Q: What does LDA+U give for InZn2PN4 in I-4?
A: The calculated band gap Eg is 1.6 eV.

Task: estimate the DD-r²SCANH result for SiCl4 in I-43m (at 1.5 GPa).
Answer: calculated band gap Eg 9.5 eV

Q: What does r2SCAN give for Zr2Te in P63/mmc?
A: The cell volume per atom is 25 Å³/atom.

Q: What does LDA give for Ge2HfSe2Te2 in C2/m?
A: The DOS near EF (about ±0.2 eV) is 0.140 states/eV per atom.

Q: What does OFR2 give for InAsSTe2 in Imm2?
A: The calculated band gap Eg is 0.0 eV.

Q: What does rev-vdW-DF2 give for Sn2Mn2Lu in I4/mmm (-4.5% biaxial strain in the (100) plane) (remark: not the ground state)?
A: The DOS near EF (about ±0.2 eV) is 1.093 states/eV per atom and the maximum atom-resolved spin moment is 2.778 Bohr magnetons.

Q: What does PBEsol give for InCu4Cd in F-43m?
A: The cell volume per atom is 14 Å³/atom.

Q: What does OFR2 give for Sn3TaS8 in P-3m1?
A: The DOS near EF (about ±0.4 eV) is 0.181 states/eV per atom.